First-principles data

nickel(II) sulfide (NiS) [No. 225], +3% uniaxial strain parallel to [111] by PET-OMat-S (machine-learned potential) → E(ε) − E(0) 2.171 meV atom⁻¹, uniaxial stress (tension positive) 1.816 GPa
Cu4LaPd [No. 160] by PET-OMat-S (machine-learned potential) → single-crystal elastic constant C44 34.88 GPa
BiSbSeTe2, sheet by PBE (remark: without LO-TO splitting) → highest Γ-point phonon frequency 165 cm^-1
CuRh [No. 187], biaxially strained by +1% in the (0001) plane by SCAN (remark: doubtful) → net magnetic moment μ 0.2 Bohr magnetons per atom